Calculated properties

1. sodium iron rhodium oxide (Na2FeRh3O7) in No. 194: r2SCAN+U net moment per magnetic atom with spins free to turn 0.00 μB